Calculated properties

We ran GGA-PBEsol on SrPb2Te2Se (Immm) and found that its Se–neighbour distance averaged over the 6 closest atoms is 3.125 Å.
When VSeSH (Pm) is calculated with r²SCAN+D3(BJ), the Se–neighbour distance averaged over the 6 closest atoms is 2.503 Å and the S–neighbour distance averaged over the 6 closest atoms is 2.393 Å.
We ran r²SCAN+D3(BJ) on Nb$_{10}$Se$_3$O (Amm2) and found that its Se–neighbour distance averaged over the 6 closest atoms is 2.791 Å.
When Li$_2$MgZrSe$_4$ (P2/m) is calculated with GGA-PBEsol, the Se–neighbour distance averaged over the 6 closest atoms is 2.715 Å.
We ran HSE on Ba$_5$Se$_3$STe (Cm) and found that its Se–neighbour distance averaged over the 6 closest atoms is 3.332 Å and its S–neighbour distance averaged over the 6 closest atoms is 3.279 Å.
When La$_8$Al$_2$Sb$_2$Se$_3$S (C2/m) is calculated with r²SCAN, the Se–neighbour distance averaged over the 6 closest atoms is 3.122 Å and the S–neighbour distance averaged over the 6 closest atoms is 3.071 Å.
When Sn6Ge2Te5Se3 (Immm) is calculated with r²SCAN, the Se–neighbour distance averaged over the 6 closest atoms is 3.048 Å.
When BaCa$_4$Se$_5$ (C2/m) is calculated with HSE, the Se–neighbour distance averaged over the 6 closest atoms is 3.048 Å.
When Pb4Sn2Te3Se3 (C2/m) is calculated with HSE, the Se–neighbour distance averaged over the 6 closest atoms is 3.105 Å and the Te–neighbour distance averaged over the 6 closest atoms is 3.195 Å.
We ran HSE on Mg$_5$SeS$_3$Te (Cm) and found that its Se–neighbour distance averaged over the 6 closest atoms is 2.732 Å and its S–neighbour distance averaged over the 6 closest atoms is 2.661 Å.
We ran r²SCAN on V$_5$Se$_2$S$_2$ (C2/m) and found that its Se–neighbour distance averaged over the 6 closest atoms is 2.526 Å and its S–neighbour distance averaged over the 6 closest atoms is 2.391 Å.
We ran GGA-PBEsol on PbCdSn$_2$Se$_2$S$_2$ (C2/m) and found that its Se–neighbour distance averaged over the 6 closest atoms is 2.934 Å and its S–neighbour distance averaged over the 6 closest atoms is 2.893 Å.